DFT results

compound  symmetry  functional  remark  enthalpy of formation [eV/atom]
La2ScInO6  P21/c  DFT (PBE)  doubtful: it includes the strain energy of another functional's geometry  -3.02
rhombohedral GeHf₃O₈  R3m  DFT (PBE)  doubtful: it includes the strain energy of another functional's geometry  -2.76
Ge8STe7  Pmmm  PET-OMAD-S (machine-learned potential)  -  -0.10
orthorhombic ordered PbSn₀.₅Ge₀.₅S₃  Amm2  MACE-MPA-0 (machine-learned potential)  doubtful: it relaxed to a cell whose proportions differ from the given one's by over 8%  -0.37
Ca3BiCoO6  R-3c  PBE+U  -  -2.44
trigonal HfTaC  P3m1  DFT (PBE)  -  -0.63
hexagonal RuRh₃  P6₃/mmc  DFT (r2SCAN)  doubtful: it includes the strain energy of another functional's geometry  0.05
cubic TiGeO₄  F4̄3m  DFT-LDA  -  -2.54